{"compound": "Ag2CuIn2 intermetallic", "space_group": "C2/m", "system": "-1.5% (010) biaxial strain", "method": "WC", "density of states within about 0.2 eV of the Fermi level [states/eV per atom]": 0.288}